DFT results

Compound; Symmetry; Case; Theory; Result; experimental value
GdRh2H3; R-3m; -; DFT (r2SCAN); "crystallographic density D_x 9.41 g/cc; crystal binding energy relative to isolated atoms 4.09 eV per atom; density of states at the Fermi energy 0.39 per eV per atom"; -
monoclinic SrGeN2; P21/c; -; DFT (r2SCAN); "crystallographic density D_x 5.14 g/cc; crystal binding energy relative to isolated atoms 4.52 eV per atom"; -
LiPbOBr; Pnma; -; r2SCAN+rVV10; "crystallographic density D_x 5.92 g/cc; crystal binding energy relative to isolated atoms 3.78 eV per atom"; -
tetragonal Rb2CuMnF6; I4/mmm; -; r2SCAN+U; "crystallographic density D_x 4.59 g/cc; formation energy with respect to competing phases -2 meV atom⁻¹"; -
monoclinic Li8Ta8OS15; Cm; -; DFT (r2SCAN); "crystallographic density D_x 6.75 g/cc; crystal binding energy relative to isolated atoms 5.34 eV per atom"; -
rhombohedral Hg3O(SO4); R3m; ISPIN = 1; DFT (r2SCAN); "crystallographic density D_x 8.19 g/cc; crystal binding energy relative to isolated atoms 2.92 eV per atom"; -
rhombohedral RbScS2; R-3m; -; r2SCAN+rVV10; "crystallographic density D_x 3.36 g/cc; formation energy with respect to competing phases -59 meV atom⁻¹; crystal binding energy relative to isolated atoms 4.81 eV per atom"; -
NaCoN; P21/c; -; DFT (r2SCAN); "crystallographic density D_x 3.98 g/cc; crystal binding energy relative to isolated atoms 3.63 eV per atom"; -
monoclinic BiAuSe2; C2/m; ISPIN = 1; r2SCAN+rVV10; "crystallographic density D_x 9.74 g/cc; crystal binding energy relative to isolated atoms 3.08 eV per atom; density of states at the Fermi energy 0.168 per eV per atom"; -
cubic CaPtH6; F-43m; -; DFT (r2SCAN); "crystallographic density D_x 4.48 g/cc; crystal binding energy relative to isolated atoms 3.20 eV per atom"; -
VNi2Be; Fm-3m; -; DFT (r2SCAN); "crystallographic density D_x 6.97 g/cc; formation energy with respect to competing phases 116 meV atom⁻¹; crystal binding energy relative to isolated atoms 4.67 eV per atom; density of states at the Fermi energy 0.78 per eV per atom"; -
orthorhombic boron oxide (B2O3); Cmcm; -; r2SCAN+rVV10; "crystallographic density D_x 2.44 g/cc; formation energy with respect to competing phases 45 meV atom⁻¹; crystal binding energy relative to isolated atoms 6.77 eV per atom"; "B2O3 (amorphous): density 1.84 g/cm³ (commercial glass, from specific gravity); B2O3 (phase not stated): cohesive energy 3145.7 kJ/mol (298 K, enthalpy of atomisation at 298.15 K)"
hexagonal zinc indium sulfide; P63mc; -; DFT (PBE); "crystallographic density D_x 4.16 g/cc; formation energy with respect to competing phases 62 meV atom⁻¹; crystal binding energy relative to isolated atoms 3.15 eV per atom"; ZnIn2S4 ((III)a layered polytype, R3m): density 4.38 g/cm³
Cs2CuAuI6; I4/mmm; -; r2SCAN+rVV10; "crystallographic density D_x 5.45 g/cc; formation energy with respect to competing phases -2 meV atom⁻¹; crystal binding energy relative to isolated atoms 2.63 eV per atom"; -
orthorhombic V2BeP; Pmn21; -; DFT (r2SCAN); "crystallographic density D_x 5.22 g/cc; formation energy with respect to competing phases 21 meV atom⁻¹; crystal binding energy relative to isolated atoms 4.80 eV per atom; density of states at the Fermi energy 0.62 per eV per atom"; -
trigonal Ag2PdBr3Cl3; P31m; -; DFT (r2SCAN); "crystallographic density D_x 5.18 g/cc; formation energy with respect to competing phases 27 meV atom⁻¹; crystal binding energy relative to isolated atoms 2.45 eV per atom"; -